First-principles data

Hf on Y's site next to Hf on Y's site in cubic Y2O3 (Ia-3) (charge 0, on the Y site with 6 O at 2.25 to 2.33 Å) was studied in r2SCAN (remark: such values missed their lab check), where its initial-state O 1s core-level binding energy shift relative to the pristine crystal for an atom 3.9 Å from the defect center equals 0.36 eV, its initial-state O 1s core-level binding energy shift relative to the pristine crystal for an atom 4.2 Å from the defect center equals 0.14 eV and its initial-state O 1s core-level binding energy shift relative to the pristine crystal for an atom 4.3 Å from the defect center equals 0.25 eV.
A B–Na defect pair (BMg–NaMg) in rock-salt MgO (charge state 0) was studied in r2SCAN (remark: such values missed their lab check), where its initial-state O 1s core-level binding energy shift relative to the pristine crystal for an atom 3.8 Å from the defect center equals -0.78 eV and its initial-state O 1s core-level binding energy shift relative to the pristine crystal for an atom 3.9 Å from the defect center equals -0.78 eV.
Within r2SCAN, Ge on Zr's site next to Hf on Zr's site in monoclinic ZrO2 (P21/c) (charge -2) (remark: such values missed their lab check) is found to have an initial-state O 1s core-level shift (CLS) in binding energy vs. pristine bulk, mean over 2 atoms 1.3 Å from the defect centre of -0.26 eV, an initial-state O 1s core-level binding energy shift relative to the pristine crystal for an atom 2.5 Å from the defect center of -0.29 eV, an initial-state O 1s core-level binding-energy shift relative to the perfect crystal (single atom 2.6 Å from the defect center, lower value of the 2 inequivalent sites at that distance) of -0.36 eV, an initial-state O 1s core-level binding energy shift relative to the pristine crystal for an atom 2.6 Å from the defect center (higher value of 2 inequivalent site types at that distance) of -0.26 eV, an initial-state O 1s core-level binding-energy shift relative to the perfect crystal (single atom 3.0 Å from the defect center, lower value of the 2 inequivalent sites at that distance) of -0.64 eV and an initial-state O 1s core-level binding energy shift relative to the pristine crystal for an atom 3.0 Å from the defect center (higher value of 2 inequivalent site types at that distance) of -0.35 eV.
A Si–Y defect pair (SiHf–YHf) in monoclinic HfO2 (charge state -1) was studied in r2SCAN (remark: such values missed their lab check), where its initial-state O 1s core-level binding energy shift relative to the pristine crystal for an atom 4.3 Å from the defect center equals -0.31 eV.
A Si–Sr defect pair (SiLa–SrLa) in hexagonal La2O3 (P-3m1, trigonal) (charge state -2) was studied in r2SCAN (remark: such values missed their lab check), where its initial-state O 1s core-level binding-energy shift relative to the perfect crystal (single atom 3.6 Å from the defect center, lower value of the 2 inequivalent sites at that distance) equals -0.55 eV, its initial-state O 1s core-level binding energy shift relative to the pristine crystal for an atom 3.6 Å from the defect center (higher value of 2 inequivalent site types at that distance) equals -0.43 eV, its initial-state O 1s core-level binding-energy shift relative to the perfect crystal (single atom 4.1 Å from the defect center, lower value of the 2 inequivalent sites at that distance) equals -0.45 eV, its initial-state O 1s core-level binding energy shift relative to the pristine crystal for an atom 4.1 Å from the defect center (higher value of 2 inequivalent site types at that distance) equals -0.35 eV, its initial-state O 1s core-level binding energy shift relative to the pristine crystal for an atom 4.7 Å from the defect center equals -0.24 eV and its initial-state O 1s core-level binding energy shift relative to the pristine crystal for an atom 4.8 Å from the defect center equals -0.48 eV.
B on Be's site next to F on O's site in wurtzite BeO (P63mc) (charge 0) was studied in r2SCAN (remark: such values missed their lab check), where its initial-state O 1s core-level binding energy shift relative to the pristine crystal for an atom 1.5 Å from the defect center equals -0.32 eV, its initial-state O 1s core-level binding energy shift relative to the pristine crystal for an atom 1.8 Å from the defect center equals 0.34 eV, its initial-state O 1s core-level binding energy shift relative to the pristine crystal for an atom 1.9 Å from the defect center equals 0.51 eV, its initial-state O 1s core-level shift (CLS) in binding energy vs. pristine bulk, mean over 2 atoms 3.4 Å from the defect centre equals 0.20 eV, its initial-state O 1s core-level shift (CLS) in binding energy vs. pristine bulk, mean over 2 atoms 3.7 Å from the defect centre equals 0.16 eV and its initial-state O 1s core-level binding energy shift relative to the pristine crystal for an atom 3.9 Å from the defect center equals -0.57 eV.
Within r2SCAN, a Ca–H defect pair (Ca_{La}–H_{i}) in rhombohedral AlLaO3 (charge state 0) (remark: such values missed their lab check) is found to have an initial-state O 1s core-level binding energy shift relative to the pristine crystal for an atom 4.1 Å from the defect center of 0.16 eV.
A Sr–vacancy defect pair (SrHf–VO) in HfO4Zr (Pc, monoclinic) (ferroelectric orthorhombic phase with alternating (001) planes of Hf and Zr, q = -2, at the O site neighboring 2 Hf at 2.04–2.13 Å and 1 Zr at 2.17 Å) was studied in r2SCAN (remark: such values missed their lab check), where its initial-state O 1s core-level binding-energy shift relative to the perfect crystal (single atom 3.1 Å from the defect center, lower value of the 2 inequivalent sites at that distance) equals -0.76 eV, its initial-state O 1s core-level binding energy shift relative to the pristine crystal for an atom 3.1 Å from the defect center (higher value of 2 inequivalent site types at that distance) equals -0.31 eV, its initial-state O 1s core-level binding energy shift relative to the pristine crystal for an atom 3.3 Å from the defect center equals -0.31 eV, its initial-state O 1s core-level binding-energy shift relative to the perfect crystal (single atom 3.4 Å from the defect center, lower value of the 2 inequivalent sites at that distance) equals -0.65 eV, its oxygen 1s initial-state chemical shift in binding energy, referenced to the perfect lattice and averaged over the 2 atoms in the higher-valued of 2 distinct sets lying 3.4 Å from the centre of the defect equals -0.16 eV and its initial-state O 1s core-level binding energy shift relative to the pristine crystal for an atom 3.7 Å from the defect center equals -0.24 eV.
N on O's site next to Zr on Al's site in alpha-Al2O3 (R-3c) (charge 0) was studied in r2SCAN (remark: such values missed their lab check), where its initial-state O 1s core-level binding energy shift relative to the pristine crystal for an atom 3.1 Å from the defect center equals -0.04 eV, its initial-state O 1s core-level binding energy shift relative to the pristine crystal for an atom 3.3 Å from the defect center equals -0.31 eV, its initial-state O 1s core-level binding energy shift relative to the pristine crystal for an atom 3.4 Å from the defect center equals -0.20 eV, its initial-state O 1s core-level binding energy shift relative to the pristine crystal for an atom 3.5 Å from the defect center equals -0.07 eV and its initial-state O 1s core-level binding energy shift relative to the pristine crystal for an atom 3.6 Å from the defect center equals 0.18 eV.
Within r2SCAN, an In–Na defect pair (InZn–NaZn) in wurtzite OZn (P63mc, hexagonal) (charge state 0) (remark: such values missed their lab check) is found to have an initial-state O 1s core-level binding energy shift relative to the pristine crystal for an atom 1.3 Å from the defect center of -0.18 eV, an initial-state O 1s core-level binding energy shift relative to the pristine crystal for an atom 2.2 Å from the defect center of -0.62 eV, an initial-state O 1s core-level shift (CLS) in binding energy vs. pristine bulk, mean over 2 atoms 2.7 Å from the defect centre of 0.48 eV, an initial-state O 1s core-level shift (CLS) in binding energy vs. pristine bulk, mean over 2 atoms 3.3 Å from the defect centre of -0.92 eV, an initial-state O 1s core-level binding energy shift relative to the pristine crystal for an atom 3.5 Å from the defect center of 0.43 eV and an initial-state O 1s core-level binding energy shift relative to the pristine crystal for an atom 4.5 Å from the defect center of 0.00 eV.
Within r2SCAN, a Ca–Cl defect pair (CaGa–ClO) in monoclinic Ga2O3 (defect charge 0, 6-fold Ga site (Ga–O 1.94–2.07 Å) and 3-fold O site (O–Ga 1.84–1.94 Å)) (remark: such values missed their lab check) is found to have an initial-state O 1s core-level binding-energy shift relative to the perfect crystal (single atom 2.4 Å from the defect center, lower value of the 2 inequivalent sites at that distance) of -0.52 eV, an initial-state O 1s core-level binding energy shift relative to the pristine crystal for an atom 2.4 Å from the defect center (higher value of 2 inequivalent site types at that distance) of -0.22 eV, an initial-state O 1s core-level binding-energy shift relative to the perfect crystal (single atom 2.6 Å from the defect center, lower value of the 2 inequivalent sites at that distance) of -0.88 eV, an initial-state O 1s core-level binding energy shift relative to the pristine crystal for an atom 2.6 Å from the defect center (higher value of 2 inequivalent site types at that distance) of -0.74 eV, an initial-state O 1s core-level binding energy shift relative to the pristine crystal for an atom 3.1 Å from the defect center of 0.41 eV and an initial-state O 1s core-level shift (CLS) in binding energy vs. pristine bulk, mean over 2 atoms 3.2 Å from the defect centre of -0.04 eV.
A vacancy–vacancy defect pair (VO–VSc) in cubic O3Sc2 (Ia-3, cubic) (q = -3, Sc site (6 × O, 2.12 Å)) was studied in r2SCAN (remark: such values missed their lab check), where its initial-state O 1s core-level binding energy shift relative to the pristine crystal for an atom 3.5 Å from the defect center equals -0.55 eV.
Within r2SCAN, vanadium on the Ti site in rutile (O2Ti) (charge state +1) (remark: such values missed their lab check) is found to have an initial-state O 1s core-level shift (CLS) in binding energy vs. pristine bulk, mean over 2 atoms 3.5 Å from the defect centre of 0.00 eV, an initial-state O 1s core-level binding energy shift relative to the pristine crystal for an atom 4.1 Å from the defect center of -0.07 eV and an initial-state O 1s core-level shift (CLS) in binding energy vs. pristine bulk, mean over 2 atoms 5.3 Å from the defect centre of 0.09 eV.